Simulation summary

r2SCAN gives an O atom (bonded to 3 Ga at 1.84 to 1.95 Å) in amorphous phase of In-Ga-Zn-O with 2:3:1 cation stoichiometry (undefected host, quenched structure no. 6) (remark: such values missed their lab check; a learned potential made the glass) a C_Q(¹⁷O) of 6.30 MHz and an EFG tensor asymmetry of 0.14.
r2SCAN gives a single interstitial Mo atom in a-Ta3N5 (defect charge +5, EF at mid-gap, mean over cells (lowest-energy site in each)) (remark: not checked against measurements; a learned potential made the glass) a formation energy in the Mo-rich limit (bulk Mo reference) of -2.46 eV and an E_sol (ref. free Mo atom) of -8.07 eV.
RPBE gives Rh-site Ta at the [1-10] symmetric tilt Σ3 (111) grain boundary in CsCl-type RhAl (solute coverage of one atom per 0.61 nm²) (remark: not checked against measurements; the fracture surfaces are metastable) a Rice-Wang ΔW_sep per solute, no solute migration to a better surface site after cleavage (< 0 embrittling) of 0.68 eV.
HSE06 gives the adjacent Nb_Mo–O_Se complex in free-standing monolayer 2H-MoSe2 (remark: such values missed their lab check) a (0/-1) acceptor level above the valence band of 0.66 eV, a (0/-1) acceptor level below the conduction band of 1.32 eV and an ε(0/-1) − E_vac of -5.06 eV.
rev-vdW-DF2 predicts that surface reaction Al(C2H5)F* → AlF* + C2H5* over Al-terminated D0_23-ZrAl3(110) (remark: this method missed its lab check; the top lies below the separated reactants or products) has an activation energy (Ea) relative to the adsorbed reactant state of 0.49 eV.
r2SCAN+rVV10 predicts that the removal of one surface atom as GeCl2(g) on H-terminated Ge(110) (one H per top Ge atom) with 4.4 H per nm² replaced by Cl (simulation cell with a 1.36 nm² cross-section parallel to the surface) (remark: not checked against measurements; an upper bound) has a removal energy of the most easily removed site found, with surface species providing any ligands of 3.67 eV.
RPBE gives diffusion of the interstitial N along the coincidence interface of tetragonal MoSi2(110) with Si-terminated 3C-SiC(111) (4:9 surface unit cells, twist angle 0.1°, in-plane strain in SiC of -2% and -2.3%) (remark: the same calculation in r2SCAN missed its lab check; an idealized interface) a migration barrier along [-111] of 1.99 eV, an activation energy for in-plane migration normal to [-111] of 2.55 eV, a minimum migration barrier over directions, relative to the bulk value of 1.12 eV and a migration barrier in the easiest direction minus the bulk's, plus the segregation energy of -3.08 eV.
r2SCAN gives an O atom (bonded to 3 Ga; 3.02 Å from the defect) at an O vacancy holding one H (charge -1; as H on metal; the missing O was bonded to 3 Ga; nearest metals Ga at 1.5 Å, Ga at 2.1 Å, Ga at 2.4 Å, Ga at 3.7 Å and Ga at 3.8 Å) in amorphous phase of In-Ga-Zn-O with 1:4:1 cation stoichiometry (remark: such values missed their lab check; a learned potential made the glass; metals trap two of the electrons, and in HSE06 such forms are almost never as stable as charge +1) a C_Q(¹⁷O) of 5.97 MHz and an EFG tensor asymmetry of 0.56.
r2SCAN predicts that an extra yttrium atom in organosilicate glass (SiCOH) in which every Si bears one methyl group (net charge 0, mean of per-cell minimum-energy sites) (remark: this method missed its lab check; the glass is a bond-switching model) has a shortest interatomic distance from Y of 2.09 angstrom.
HISS gives an O vacancy with added S near the interface of amorphous Al2O3 on amorphous SiO2 (0.6 Å into the amorphous Al2O3 from interface 1) (remark: one site in one model; includes a wider rearrangement of the stack; its depth differs with its charge; the same calculation in HSE06 missed its lab check) a (+2/0) charge transition level above the VBM of amorphous Al2O3 of 2.05 eV.
r2SCAN molecular dynamics predicts that a primary Te recoil in diantimony tritelluride (tetradymite structure, PKA bonded to 6 Sb, 140-atom supercell at 0 K, r2SCAN+rVV10 lattice constants, recoil direction [0.61 -1 0.39 -0.08], 37° off the nearest bond direction, impact parameter 1.6 Å to the Te atom 4.0 Å ahead, single trajectory at a PKA energy of 20.6 eV) (remark: an atom ends near the limit at which its site counts as vacant) has a number of Sb lattice sites left unoccupied of 2 and a number of Te lattice sites left unoccupied of 0.00.
rev-vdW-DF2 predicts that the band of the bend of OH bonded to three Hf (mixed with the antisymmetric Mo-O stretch of O bonded to Hf and Mo; motion of the slab's own bonds; the lower in wavenumber of 2 such; one mode per cell) at the reacting site after the step O-H* + O-MoO2Cl* → (O)2MoO2* + HCl (earlier: MoO2Cl2 binds at O-H and loses Cl as HCl) on hydroxylated m-HfO2(-111) with 2.3 terminal and 2.3 bridging OH groups per nm² (cell covering 1.3 square nanometres) (remark: not checked against measurements; other bonds also changed, which the equation doesn't show; the product may have lower forms; less sure, as it couples to atoms that were held) has a per-cell infrared absorption intensity for light polarized normal to the surface of 0.8 km/mol.
r2SCAN+rVV10 gives the band of the antisymmetric deformation of CH3 bonded to three Ru (4 modes per cell) at the reacting site before the step AlMe2* → AlMe* + Me* (earlier: AlMe3 monomer dissociates at its bond to Me) on clean Ru(0001) (cell covering 1.0 square nanometres) (remark: not checked against measurements; one Me had left the Al atom beforehand, which the equation doesn't show; other bonds also changed, which the equation doesn't show) a per-cell infrared absorption intensity for light polarized normal to the surface of 0.0 km/mol.
HSEsol predicts that interstitial copper next to tin substituting for silicon (Cu_i–Sn_Si) in quartz (silicon(IV) oxide) (P3221) (most stable geometry for each charge state) (remark: not checked against measurements) has a (+2/+1) double donor level above the valence band of 1.66 eV, a pressure coefficient of ε(+2/+1) − EV of 75 meV/GPa and a ∂(E_CBM − ε(+2/+1))/∂P of 29 meV/GPa.
HSE06 gives lithium substituting for aluminum next to beryllium substituting for aluminum (Li_Al–Be_Al) in wurtzite aluminium nitride (most stable geometry for each charge state) (remark: the spin is unsure; not checked against measurements) a defect level E(0/-1) − Ev, hydrostatic strain with ΔV/V₀ = -1.5% of 0.916 eV, a defect level E(0/-1) − Ev, hydrostatic strain with ΔV/V₀ = +1.5% of 0.932 eV, a thermodynamic transition level ε(0/-1) relative to the valence band maximum under -2% biaxial strain in the (001) plane of 1.168 eV, a thermodynamic transition level ε(0/-1) relative to the valence band maximum under +2% biaxial strain in the (001) plane of 0.704 eV, an ε(0/-1) − E_VBM for the lowest-energy orientation under [100] uniaxial stress at -1% strain of 0.970 eV and an ε(0/-1) − E_VBM for the lowest-energy orientation under [100] uniaxial stress at +1% strain of 0.877 eV.
transition-state theory on HSE06-D3(BJ)//r2SCAN+rVV10 predicts that the reaction Si-N-H* + AlMe3 → Si-N-AlMe2* + CH4 (next cycle's ligand exchange; following N-H* + SiCl4 → N-SiCl3* + HCl and then N-SiCl3* + NH3 → N-SiCl2(NH2)* + HCl and then N-SiCl2(NH2)* + NH3 → N-SiCl(NH2)2* + HCl and then N-SiCl(NH2)2* + NH3 → N-Si(NH2)3* + HCl; the grafted Si is bonded to one NH of the surface) on (0001) surface of β-Si3N4 covered with NH2 (6.0 nm⁻²) and NH (6.0 nm⁻²) (calculated in a cell of 1.50 square nanometers) (remark: r2SCAN+rVV10 missed its lab check on barriers) has a log10 of the pseudo-first-order rate constant (s⁻¹) for reaction of a free site with the gas at 1 Torr and 400 °C of 1.9, a base-10 logarithm of the forward reaction rate constant (s⁻¹) from the adsorbed complex at 100 °C of -4.2, a base-10 logarithm of the forward reaction rate constant (s⁻¹) from the adsorbed complex at 200 °C of -0.8, a base-10 logarithm of the forward reaction rate constant (s⁻¹) from the adsorbed complex at 300 °C of 1.4 and a base-10 logarithm of the forward reaction rate constant (s⁻¹) from the adsorbed complex at 400 °C of 2.9.
r2SCAN gives Th grain boundary diffusion along the Σ9 (221)[1-10] symmetric tilt boundary in fcc Ir (remark: this method missed its lab check) a vacancy-mediated migration barrier of substitutional Th on Ir sites along [1-10], as an Th–vacancy pair of 3.29 eV and a vacancy-mediated migration barrier of substitutional Th on Ir sites along [11-4], as an Th–vacancy pair of 4.53 eV.
r2SCAN+rVV10 gives an unsupported 6-cation-layer slab model of the rutile (P42/mnm) TiO2 (110) surface (2×1 in-plane supercell, bare slab, 1 Mg replacing Ti plus 1 O vacancy in a 38 Å² cell, dopants in the film's middle layers) (remark: not checked against measurements; the k-mesh can miss a band edge) an IP (surface with the higher vacuum level) of 7.75 eV, an ionisation energy on the lower-vacuum-level side of 7.40 eV, an EEA on the high-vacuum-level side of the film of 5.63 eV, an electron affinity of the surface with the lower vacuum level of 5.28 eV and a theoretical bandgap energy (counting any surface states) of 2.12 eV.
RPBE//rev-vdW-DF2 gives TaF5 adsorbed on an aluminum-terminated Al3Ta(110) slab precovered with 2.9 iodine atoms per nm² (1.4 nm² of surface per periodic cell) (remark: the same calculation in rev-vdW-DF2 missed its lab check on clean surfaces; an adsorbed state may be short-lived) an adsorption energy ΔE_ads (exothermic negative) of -0.65 eV and a change in adsorption energy relative to the clean surface (positive = weaker binding) of 0.23 eV.
HSE06 gives hafnium substituting for cerium (Hf_Ce) in ceria (ceric oxide) (chemical potentials referenced to the elemental phases) (remark: a hybrid suits this metal reservoir poorly; not checked against measurements) a formation energy at the VBM for charge state +3 of -2.82 eV and a formation energy at the VBM for charge state +2 of -1.88 eV.
binary-encounter-Bethe (BEB) theory on Hartree-Fock orbitals with an ωB97M-V threshold predicts that gaseous TaCl4(NiPr2) (name: tetrachloro(diisopropylamido)tantalum) (remark: not checked against measurements) has a σ_ion (total, electron impact, 70 eV) of 32.4 Å², a σ_ion (total, electron impact, 100 eV) of 31.6 Å², a σ_ion (total, electron impact, 200 eV) of 25.1 Å², a σ_ion (total, electron impact, 500 eV) of 14.7 Å² and a σ_ion (total, electron impact, 1000 eV) of 8.87 Å².
rev-vdW-DF2//r2SCAN+rVV10 predicts that the reaction HfBr2* + F* + SiBr4(g) → HfBr3* + SiFBr3(g) at a top Hf atom (originally bonded to 6 F; already out on the surface, 6.3 Å from its lattice site) on HfO2(-111) (monoclinic, fluorinated surface, 18.3 F/nm²) (restructured surface, 1.31 nm² supercell) (remark: not checked against measurements; the surface has many rebuilt forms, and lower ones may exist; the surface is metastable, as it has a lower form) has a reaction energy of the ligand's uptake of -0.19 eV.
r2SCAN+rVV10 gives a single Ru atom adsorbed on clean GaAs(110) (remark: this method missed its lab check on barriers; the adatom is metastable, as it's lower once it enters or rearranges the surface; it may sink or react before it hops; a lower route may have been missed; it lies within the top layers, so is no ordinary adatom; the saddle lies beneath the surface; functionals disagree on its spin) an activation energy for adatom hopping in the second easiest direction of 1.192 eV.
G0W0@ωB97X-D3(BJ)//ωB97X-D3(BJ) predicts that gaseous TiCl4(NMe3) (name: tetrachloro(trimethylamine)titanium) (remark: not checked against measurements) has an EB of occupied level 7 (numbered from the HOMO, degenerate levels grouped) of 12.8 eV, an EB of occupied level 8 (numbered from the HOMO, degenerate levels grouped) of 13.5 eV, an EB of occupied level 9 (numbered from the HOMO, degenerate levels grouped) of 13.8 eV, an EB of occupied level 10 (numbered from the HOMO, degenerate levels grouped) of 14.2 eV, an EB of occupied level 11 (numbered from the HOMO, degenerate levels grouped) of 15.0 eV and an EB of occupied level 12 (numbered from the HOMO, degenerate levels grouped) of 16.9 eV.
r2SCAN+rVV10 predicts that the reaction Ta-O + HCl → Ta-Cl + H-O of one molecule with one Ta-O bond in a-Ta2O5 (product of attack on a representative 1.93 Å Ta–O bond, attacked Ta initially coordinated by 5 O, leaving O by 2 Ta at 135° to that bond) (remark: a learned potential made the glass; other bonds change too; the molecule falls apart with no barrier; the attacked bond doesn't fully break) has a Bader charge on Ta at the site of attack of 2.90 e, a Bader charge q(O) of the leaving atom of -1.30 e, a net Bader charge on the reacting molecule's Cl of -0.66 e and a Bader charge on the transferred H atom of 0.67 e.
r2SCAN predicts that Y at the Σ13 (320)[001] symmetric tilt grain boundary in fcc Cu (solute swapped for a Cu atom 2.7 Å from the plane of the boundary, one per 0.69 nm² of boundary area) (remark: this method missed its lab check) has a segregation energy ΔE_seg from a bulk Cu substitutional site (negative if bound) of -1.43 eV.
r2SCAN+rVV10 gives P21/c HfO2 with 12.5% of the cations replaced by Ti (Hf28Ti4O64 SQS supercell, one configuration, matched to the polar phase's (111) plane at -2% biaxial strain, own lowest-energy orientation) (remark: not checked against measurements; the monoclinic phase is strongly distorted) an energy above the polar Pca2_1 film of -4.6 meV per formula unit.
PBEsol (partly with r2SCAN force constants) + T-matrix and Boltzmann transport gives phosphorus substituting for selenium (P_Se) in zinc-blende ZnSe (F-43m) (1×10²⁰ cm⁻³ of defects in the -1 charge state, neglecting phonon-carrier scattering) (remark: the same calculation in r2SCAN missed its lab check on dopants that give free carriers; the defect's scattering is probably a little low) a κL (300 K, defect IFC perturbation only) of 17.3 W/m-K.
rev-vdW-DF2 gives the reaction AlH2(Cp)* → AlH(Cp)* + H* on Al-terminated Ni2Al3(10-11) (remark: this method missed its lab check; an adsorbate's ring lies on the surface, and has nearly left its metal) an activation energy (Ea) relative to the adsorbed reactant state of 0.56 eV.
transition-state theory on r2SCAN+rVV10 gives an isolated Mo atom adsorbed on graphene at +1.5% biaxial strain (remark: this method missed its lab check on barriers; functionals disagree on its spin; the prefactor is assumed, and may be tenfold off; only a scale, as the barrier is under 3 kT) a hopping rate per path in the easiest direction at 25 °C of 4.9e+12 s⁻¹, a hopping rate per path in the easiest direction at 100 °C of 6.5e+12 s⁻¹, a hopping rate per path in the easiest direction at 250 °C of 9.5e+12 s⁻¹ and a hopping rate per path in the easiest direction at 400 °C of 1.3e+13 s⁻¹.
PBEsol gives the band of the Mo-O stretch of O bonded to Mo and Si (mixed with the Si-O stretch of O bonded to Mo and Si; one mode per cell) at the reacting site before the step O-H* + O-MoO2Cl* → (O)2MoO2* + HCl (earlier: MoO2Cl2 binds at O-H and loses Cl as HCl) on Si(100)-(2×1) surface made up of H–Si–Si–OH dimers with all OH groups on one side of the row (cell covering 1.2 square nanometres) (remark: not checked against measurements; another conformer than in r2SCAN+rVV10) a per-cell infrared absorption intensity for light polarized normal to the surface of 200 km/mol.
r2SCAN+rVV10 predicts that tetragonal SrTiO3(001) with a TiO2 top layer, originally bare, after O-to-Cl substitution of 0.8 O per nm² at 2 Cl per replaced O (simulation cell with a 1.21 nm² cross-section parallel to the surface) has an E_HOMO of the slab's top half (vs. vacuum level) of -6.60 eV and a local LUMO energy in the slab's upper half (vacuum level as zero) of -4.60 eV.